TaTiC2 [P4/mmm], +2% uniaxial strain along [100] / WC / electronic density of states near the Fermi level (within about 0.2 eV): 0.301 states/eV per atom / Fermi velocity averaged over the Fermi surface: 6.800 10⁵ m/s / strain energy Es: 6.316 meV atom⁻¹ / axial stress under uniaxial loading (tensile positive): 9.784 GPa
gamma-MoC [P-6m2], on the lattice of MoN / PBE / electronic density of states near the Fermi level (within about 0.2 eV): 0.204 states/eV per atom / Fermi velocity averaged over the Fermi surface: 5.651 10⁵ m/s
calcium subnitride [R-3m], on the lattice of Sr2N / r2SCAN / electronic density of states near the Fermi level (within about 0.2 eV): 0.267 states/eV per atom / Fermi velocity averaged over the Fermi surface: 5.403 10⁵ m/s
AlAg5Sc2 [R-3m] / PW91 / electronic density of states near the Fermi level (within about 0.2 eV): 0.611 states/eV per atom